First-principles data

At the RPBE-D3//r2SCAN+rVV10 level, Zr(NMe2)4 adsorbed on Si(100)-(2×1), with one F on each dimer atom (coverage 0.85 per nm², reacted: split into ZrC4H12N2F2 (with F2 from the surface, unbound) and 2 × C2H6N (on Si), 2 Zr-N bonds opened) (remark: not checked against measurements; other products may be lower) shows a reactive adsorption energy from the gas (negative if exothermic) of -2.13 eV.

At the rev-vdW-DF2//r2SCAN+rVV10 level, acetone adsorbed on α-cristobalite SiO2(101) with 2.4 OSiMe3 and 2.4 OH per nm² (coverage 0.61 per nm², reacted: C4H9O (with CH3 from the surface, on Si)) (remark: not checked against measurements; one of several forms of this termination; other products may be lower) shows a reactive adsorption energy from the gas (negative if exothermic) of -1.62 eV.

According to r2SCAN+rVV10, trisilylamine adsorbed on fluorinated monoclinic HfO2(001), with 7.6 bridging F per nm² (coverage 0.95 per nm², reacted: split into Si2NH6 (on Hf) and SiH3 (on O), 1 Si-N bond opened) (remark: not checked against measurements; one of several forms of this termination; the surface is metastable, as it has a lower form; other products may be lower) has a reactive adsorption energy from the gas (negative if exothermic) of -1.29 eV.